Computed values

Task: estimate the r²SCAN result for the (013) intermetallic NaCdBi surface (space group Pnma, no. 62).
Answer: surface formation energy 0.35 J m⁻²

Q: What does r²SCAN+rVV10 give for MoMnSb2 (molybdenum manganese antimonide) (space group Pnnm, no. 58)?
A: The magnetic moment per atom is 0.00 μ_B/atom.

Task: estimate the r²SCAN result for Mo5N4 (space group P63/mmc).
Answer: magnetic moment per atom 0.00 μ_B/atom

Q: What does r²SCAN+U give for Fe3MoO6 (iron molybdenum oxide) (space group P-1, no. 2)?
A: The elastic shear modulus is 83 GPa and the modulus of elasticity is 220 GPa.

Task: estimate the r²SCAN result for Rh2PdSi3 (rhodium palladium silicide) (space group P2_1/c, no. 14).
Answer: E_form -0.76 eV per atom

Q: What does r²SCAN+U give for HfTi3O5 (space group C2) (remark: the magnetic order is undecided)?
A: The magnetic moment per atom is 0.07 μ_B/atom.

Task: estimate the derived from the RPA on formation and cohesion (on r²SCAN's orbitals) result for BaIn2Te4 (barium indium telluride) (space group Cccm, no. 66).
Answer: RPA heat of formation per unit mass 0.726 kJ/g

Task: estimate the HSE06 result for CsAsTe (space group I-4, no. 82).
Answer: calculated band gap Eg 1.94 eV

Q: What does r²SCAN+rVV10 give for Ti2TaS5 (titanium tantalum sulfide) (space group P6_3/mmc, no. 194) (remark: the magnetic order is undecided)?
A: The largest site-resolved magnetic moment is 0.56 μ_B, the magnetic polarization J is 0.13 T, the magnitude of the spin polarization at the Fermi level is 26 % and the energy of the lowest non-ferromagnetic order relative to the ferromagnetic state is 0.0 meV per magnetic atom.

Q: What does r²SCAN give for SrRu2As2 (strontium ruthenium arsenide) (space group I4/mmm, no. 139)?
A: The compression modulus is 84 GPa.

Q: What does r²SCAN+rVV10 give for Ag3Sb (silver antimonide) (space group Pm-3m, no. 221)?
A: The magnetic moment per atom is 0.00 μ_B/atom.

Q: What does r²SCAN give for K2SrTc2O5F2 (space group I4/mmm, no. 139)?
A: The E_form is -2.38 eV per atom.